crystal; theory; adatom–Zn bond length (shortest) at the lowest-barrier diffusion transition state [Å]; vertical distance above the clean surface's outermost atom at the saddle of the minimum-barrier hop [Å]; Bader charge at the transition state of the lowest-barrier hop [e]; magnitude of the Hirshfeld atomic spin population N↑ − N↓ of the adatom at the easiest hop's saddle point [μB]
isolated N adatom on Zn(0001); r2SCAN+rVV10; 1.84; 1.19; -1.35; 0.00